First-principles data

Q: What does DFT-PBEsol give for an ordered Cs1.5Rb1.5Bi(11-20) slab (P3m1) (6.4-Å-thick slab)?
A: The ionization energy is 1.96 eV.

Q: What does DFT-HSE06 give for a Ru-for-Ca substitution (Ru_Ca) in tetragonal CaWO4 (10% Ru substitution)?
A: The calculated maximum gap around the Fermi energy is 2.869 eV, the calculated occupied-unoccupied gap is 2.869 eV, the total spin moment ms of the cell is 4 Bohr magnetons and the maximum site-projected spin moment is 3.289 Bohr magnetons.

Q: What does DFT-r2SCAN give for Rh3Al2Pt22 (P1) (pair in the close arrangement)?
A: The d_min(Al–Al) is 2.933 Å.

Q: What does DFT (LDA) give for Ga substituting for Ge (site 1 of 4) in Ge4C (P-1) (1 in 24)?
A: The near-Fermi-level density of states (DOS, window half-width ≈ 0.4 eV) is 0.101 states/eV per atom.